Computed values

According to r2SCAN, chlorine (#12) (remark: doubtful: it includes the strain energy of another functional's geometry) has a ΔE relative to P21/c of 7.72 meV per atom.